Simulation summary

crystal	space group	system	theory	remark	result
MgCdSn2O6	R3	-	GGA-PBEsol	-	static dielectric constant 11.6
Ta4NiAl	P4/mcc	neutral tantalum vacancy defect (Vac_Ta), 24-atom supercell, referenced to the pure elements	rev-vdW-DF2	doubtful: it includes the strain energy of another functional's geometry	formation energy 3.56 eV
MgYCu2	Fm-3m	Pd substituting for Cu, 12.5% Pd	WC	-	density of states within about 0.4 eV of the Fermi level 0.639 states/eV per atom
MoVPt2Se8	P2	sheet, 1-layer slab	PBEsol+DMFT	-	largest lasting moment of a d shell in the paramagnet 1.054 μB; largest instantaneous moment of a d shell 2.046 μB; mass enhancement of the quasiparticles 2.136
(0001) Fe5Al2 surface	R-3m	11.6 Å slab	PET-OMat-S (machine-learned potential)	-	surface energy 2.43 J/m²
beta-KSiH3	-	neutral silicon vacancy defect (Vac_Si), 40-atom supercell, referenced to the pure elements	HSE	-	formation energy 1.08 eV
(110) NaO surface	Cmce	4.3 Å slab	HSE	-	mean distance to the nearest neighbour 1.879 Å; distance between the film's outermost nuclei 2.894 Å; shortest distance between two atoms 1.499 Å
In2GaAlTe4	C2	-	WC	-	calculated band gap 0.58 eV
Fe5AlSi4	P4/mmm	(101) surface, 8.1 Å film	r²SCAN	doubtful: this method may have relaxed the cell to another structure than the given one	density of states within about 0.2 eV of the Fermi level 0.476 states/eV per atom; spin polarisation near the Fermi level -32.26 %; largest spin moment on one atom 2.826 μB
Ti4Nb3Pt2	P-3m1	(0001) surface, 8.4 Å film	HSE	-	work function 3.30 eV
Sr2CaMg3	P4/mmm	(110) surface, 8.6 Å film	r²SCAN+rVV10	-	density of states within about 0.2 eV of the Fermi level 0.945 states/eV per atom
K2CaSnO4	P2/m	neutral Ca-on-Sn antisite, 32-atom cell	TASK	-	net spin moment of the cell 2 μB; largest spin moment on one atom 0.375 μB